## hydroxylated monoclinic HfO2(-111), with 2.3 terminal OH and 2.3 bridging OH per nm², Ru atom (in C8H10O2Ru; bonded to 6 C, and to O of the surface) of the adsorbed product of the step Ru(dmbd)(CO)3 → Ru(dmbd)(CO)2* + CO (dmbd = 2,3-dimethylbutadiene), coverage 0.76 per nm²
HSE06 ΔSCF on r²SCAN+rVV10 geometries results
remark: its lab check passed, but had no case like this; its calibration, in a metal, may not carry over; the product may have lower forms; less sure for a transition metal in a compound
BE(Ru 3d5/2) relative to E_vac of the surface prior to adsorption (single-line experimental calibration): 286.23 eV